Calculated properties

orthorhombic perovskite samarium scandate
functional: r2SCAN
modulus of rigidity (G): 89 GPa
Young's modulus of elasticity: 230 GPa

Cd3Te2Cl2 (No. 38), chlorine vacancy
functional: the study of a defect in DD-RSH-CAM (with r2SCAN+rVV10's lattice and size correction)
DD-RSH-CAM donor ionization energy: 0.71 eV
defect acceptor level above the VBM (DD-RSH-CAM): 1.88 eV
depth of the deepest anion vacancy level from the nearest band edge (DD-RSH-CAM): 0.71 eV